DFT results

At the r²SCAN level, AuPO4 in C2/c shows a mean atomic volume of 14 Å3/atom.

At the r²SCAN level, AuLaS₂ in No. 12 shows an average electron effective mass of 0.45 m₀.

According to HSE, a neutral selenium vacancy defect (site 2 of 2) in As₂Sc₆Se₃Si in No. 12 (36-atom host supercell, chemical potentials taken from the elemental phases) (remark: doubtful: it includes the strain energy of another functional's geometry) has a formation enthalpy of 4.3 eV.

According to r2SCAN+SOC, Al₃HfNi₄ in No. 123 has a density of states within about 0.4 eV of the Fermi energy of 0.501 states/eV per atom.

According to BEEF-vdW, AlIn₄Mn₆SnZr in No. 187 (remark: doubtful: it includes the strain energy of another functional's geometry) has a formation energy of 0.0 eV per atom.

According to HSE, Ge substituting for Al (site 3 of 3) in In4GaAl3P8 in Pm (1 in 6) (remark: doubtful) has a calculated largest eigenvalue gap in the neighborhood of the Fermi level of 0.387 eV, a total spin moment per cell of 0.500 μ_B and a maximum site-projected spin moment of 0.045 μ_B.

At the WC level, a neutral oxygen vacancy defect in BiLa₂O₂ in No. 139 (25-atom host supercell, chemical potentials taken from the elemental phases) (remark: doubtful: it includes the strain energy of another functional's geometry) shows a formation enthalpy of 6.3 eV.

According to r²SCAN, a (001)-oriented magnesium tetraboride surface in No. 62 (11.1 Å thin film) has an average nearest-neighbor distance of 1.816 Å, a film thickness (nucleus to nucleus) of 9.647 Å and a closest atom–atom distance of 1.624 Å.

At the GGA-PBEsol level, a (001)-oriented cesium tetrabromogallate surface in No. 62 (10.0 Å thin film) shows a calculated minimum direct energy gap of 3.517 eV.

At the HSE level, the (0001) surface of V2WMo2 in R-3m (13.3 Å film) shows a density of states within about 0.2 eV of the Fermi energy of 0.529 states/eV per atom.

At the r²SCAN level, InNi₂Sn₃ in No. 224 shows a ρ of 8.221 g cm⁻³, an average nearest-neighbor distance of 2.682 Å, a cell length a of 6.194 Å, a Sn–neighbour distance averaged over the 4 closest atoms of 2.682 Å and an In–neighbour distance averaged over the 4 closest atoms of 2.682 Å.

At the r2SCAN+SOC level, a (001)-oriented S₂Zr₅ surface in No. 15 (9.6 Å thin film) shows a work function Φ of 3.5 eV.

At the DFT-LDA level, a (101)-oriented Al₂NbPt₃ surface in No. 123 (10.9 Å thin film) shows a work function Φ of 4.8 eV.

According to GGA-PBEsol, a (110)-oriented PtTa₅W₄ surface in No. 123 (4.6 Å thin film) has a γ_surf of 2.9 J/m2.

At the HSE level, BaAg2HfSe4 in I222 shows a calculated minimum direct energy gap of 2.052 eV.

At the HSE12 level, Co2Pt2NiAl5 in Amm2 shows a magnetic moment of 0.3 μB/atom.

At the BLYP level, a neutral oxygen vacancy defect (3-fold site) in La₄O₁₂Zr₃ in No. 148 (38-atom host supercell, chemical potentials taken from the elemental phases) (remark: doubtful: it includes the strain energy of another functional's geometry) shows a formation enthalpy of 6.4 eV.

According to GGA-PBEsol, a neutral native aluminum interstitial in AlMoO₈Sr₄ in No. 65 (calculated in a cell of 28 atoms) (remark: doubtful: differences from other cells or methods may come from unequal k-meshes, smearings or other settings) has a maximum site-projected spin moment of 1.321 μ_B.

According to GGA-PBEsol, a neutral Cr-on-Te antisite in NiCr2Te4 in I41/amd (28-atom cell) has a density of states within about 0.4 eV of the Fermi energy of 0.626 states/eV per atom, a spin polarization ratio near the Fermi energy of 31.37 %, a total spin moment per cell of 25.95 μ_B and a maximum site-projected spin moment of 3.820 μ_B.

According to r2SCAN-L, WMo2CrN4 in P3m1 (remark: doubtful: it includes the strain energy of another functional's geometry) has a formation energy of -0.5 eV per atom.

At the SevenNet-0 (machine-learned potential) level, a neutral native vanadium interstitial in Br₆MnRbV in No. 149 (27-atom host supercell, chemical potentials taken from the elemental phases) shows a formation enthalpy of -0.6 eV.

According to r²SCAN, a (001)-oriented CrGe₂LiO₆ surface in No. 15 (10.2 Å thin film) has a maximum site-projected spin moment of 2.501 μ_B.

According to r²SCAN, a selenium substitutional on chlorine in Cl₆Fr₂Si in No. 225 (substituted fraction x = 1/24) has a total spin moment per cell of 1 μ_B and a maximum site-projected spin moment of 0.514 μ_B.

At the SevenNet-0 (machine-learned potential) level, Cu₃LiSe₄Zr in No. 215 shows a Voigt–Reuss–Hill shear modulus of 14.97 GPa, an isotropic Young's modulus in the Voigt–Reuss–Hill (VRH) scheme of 40.32 GPa, an elastic stiffness constant C11 of 67.83 GPa, an elastic stiffness constant C12 of 31.99 GPa, an elastic stiffness constant C44 of 13.27 GPa and a highest Gamma-point phonon wavenumber of the calculated cell of 314.9 cm^-1.